Computed values

At the r2SCAN+rVV10 level, MgBi2 (C2/m, No. 12) shows a Re εr at 633 nm wavelength of -6.8 and an absorptive part ε2 of the complex permittivity for 633 nm light of 20.

According to r2SCAN meta-GGA, Bi3B6O14 (P1, No. 1) has a calculated volume deformation potential of the minimum direct band gap of -5.89 eV and a hydrostatic bulk modulus of 68.6 GPa.

According to r2SCAN meta-GGA, NbW3 (Immm, No. 71) has an elastic stiffness constant C44 of 151 GPa, an elastic stiffness constant C55 of 110 GPa and an elastic stiffness constant C66 of 114 GPa.

According to r2SCAN+rVV10, C5H4O2S3 (P2_1/c, No. 14) has an average C Bader charge of 0.22 e, an average H Bader charge of 0.08 e, an average O Bader charge of -1.12 e and an average S Bader charge of 0.28 e.